DFT results

sapphire (alumina), Se atom occupying an O lattice site, charge +1, spin 1/2, about C2 symmetry, nucleus: Al with 5 O at 1.75 to 2.11 Å and 1 Se at 2.18 Å, 2.18 Å from the atom with the most spin, mean of 2 alike by PBEsol on HSE06 geometries (remark: this charge is never the stable one; the isotropic part lacks core polarization) → isotropic ²⁷Al hyperfine coupling a -12.3 MHz, axial ²⁷Al hyperfine coupling b (A∥ = a + 2b) 0.18 MHz
4H-silicon carbide (P6₃mc, hexagonal), Ta atom occupying a Si lattice site, 4H polytype, charge 0, spin 1/2, on the quasi-cubic site of Si, about C1 symmetry, nucleus: Si with 4 C at 1.86 to 1.91 Å, 3.04 Å from the atom with the most spin by PBEsol on HSE06 geometries (remark: not fully relaxed) → net spin on the atom (in its Voronoi cell) 0.022 electrons
(0001) surface of GaN with an F : top-Ga ratio of 3 : 4, ligand transfer F* + Hhfac → hfac* + HF, which hands hfac to a top Ga atom (originally bonded to 3 N and 3 F), surface unit cell of 1.40 nm² by r2SCAN+rVV10 (remark: the polar slab has an unscreened field) → O-Ga distance at the transition state (a bond that the reaction forms) 1.99 Å, H-F distance at the transition state (a bond that the reaction forms) 0.98 Å, H-O distance at the transition state (a bond that the reaction breaks) 1.71 Å, lower bound on the transition state's imaginary frequency 322 cm-1
one adsorbed P atom on an W(211) substrate by DFT-PBEsol (remark: not checked against measurements) → adsorption energy from the free atom (negative if bound) -6.488 eV